Pb3SO6, sheet
functional: PBE
electron band mass: 0.59 m₀

W2SSe3, atomically thin sheet
functional: r2SCAN
electron band mass: 0.33 m₀

B-Ta2O5 [C2/c]
functional: r2SCAN
electron band mass: 1.98 m₀

ScGa3O6 [R32, no. 155]
functional: PBE
electron band mass: 0.28 m₀

GeZr2O6 [C222, no. 21]
functional: PBE+U
electron band mass: 0.74 m₀

zinc-blende aluminum phosphide, (111) in-plane biaxial strain of +1.6%
functional: GLLB-SC
electron band mass: 0.35 m₀

AlB3N4 [Imm2, no. 44], pressurized to 1.5 GPa
functional: PBE+D4
remark: doubtful
electron band mass: 0.88 m₀

cesium silver antimony chloride double perovskite, shear strain of +5.4% between the [110] and [001] directions
functional: TPSS
electron band mass: 0.36 m₀

rhombohedral double perovskite TaBiBa2O6, (0001) in-plane biaxial strain of +0.8%
functional: PBEsol
electron band mass: 0.49 m₀

NbTaAlYO8 [P2, no. 3]
functional: PBEsol
electron band mass: 3.23 m₀

Ga2InScO6 [R3, no. 146], -1.2% [1-100] uniaxial strain
functional: PBEsol
electron band mass: 0.30 m₀

Cd5Mg3Se2Te6 [R3m, no. 160]
functional: r2SCAN+rVV10
electron band mass: 0.20 m₀

Si5Ge3 [P-43m, no. 215]
functional: GFN1-xTB (tight binding)
remark: doubtful: the gap is so narrow that the bands may be inverted
electron band mass: 0.32 m₀

SnYSbTe4, sheet
functional: PBE
electron band mass: 0.22 m₀

Sc4InN5 [I4/m]
functional: PBEsol
electron band mass: 0.56 m₀

MoW2O9 [Cmmm, no. 65], +0.75% [001] uniaxial strain
functional: PBEsol
remark: doubtful: the gap is so narrow that the bands may be inverted
electron band mass: 0.22 m₀

In2BiLaO6 [R32, no. 155]
functional: PBEsol
electron band mass: 0.64 m₀

Nb2ZnCdS7 [C2, no. 5], +1.5% equibiaxial strain in (001), other strain components zero
functional: PBEsol
remark: doubtful
electron band mass: 1.24 m₀

cubic PbTiO3 [Pm-3m]
functional: r2SCAN
remark: doubtful
electron band mass: 0.72 m₀

AlBN2 [P-4m2, no. 115]
functional: RPBE+D3
electron band mass: 0.42 m₀

alpha-sodium hydroxide, -1% [100] uniaxial strain
functional: revPBE+D3(BJ)
electron band mass: 0.52 m₀

Hf2SrBaO6 [P4/mmm, no. 123], pressurized to 4.5 GPa
functional: PBEsol
electron band mass: 0.45 m₀

magnesium titanate [C2/c, no. 15]
functional: PBEsol
remark: doubtful
electron band mass: 3.32 m₀

potassium hexabromoselenate [Fm-3m, no. 225]
functional: PBEsol
electron band mass: 0.31 m₀